## amorphous In-Ga-Zn oxide (In:Ga:Zn = 10:1:1), metal with a share of the trapped electrons at interstitial H (charge -1; with two electrons trapped on metals)
r²SCAN ΔSCF results
remark: not checked against measurements; a learned potential made the glass; most sites may ionize in a larger cell; some sites aren't minima in HSE06; most sites include a lasting rearrangement of the glass; most sites are probably less stable than at charge +1
scatter (1σ) of the core-level In 3d binding-energy shift (over 43 sites where that is In): 0.20 eV

## InGaZnO4 (amorphous, low density, 5.24 g/cm³), metal with a share of the trapped electrons at interstitial H (charge -1; with two electrons trapped on metals)
LAK ΔSCF on r²SCAN geometries results
remark: not checked against measurements; a learned potential made the glass; some sites may ionize in a larger cell; some sites aren't minima in HSE06; most sites include a lasting rearrangement of the glass; most sites are probably less stable than at charge +1
scatter (1σ) of the core-level In 3d binding-energy shift (over 37 sites where that is In): 0.38 eV

## amorphous phase of In-Ga-Zn-O with 3:1:1 cation stoichiometry, nearest metal to an H on metal at an O vacancy holding two H (charge +2)
HSE06 ΔSCF on r²SCAN geometries results
remark: not checked against measurements; a learned potential made the glass
scatter (1σ) of the core-level In 3d binding-energy shift (over 4 sites where that is In): 0.26 eV

## amorphous phase of In-Ga-Zn-O with 5:1:6 cation stoichiometry, nearest metal to an H on metal at an O vacancy holding one H (charge +1)
r²SCAN ΔSCF results
remark: not checked against measurements; a learned potential made the glass; some sites include a lasting rearrangement of the glass
scatter (1σ) of the core-level In 3d binding-energy shift (over 7 sites where that is In): 0.11 eV
scatter (1σ) of the core-level Zn 2p binding-energy shift (over 8 sites where that is Zn): 0.12 eV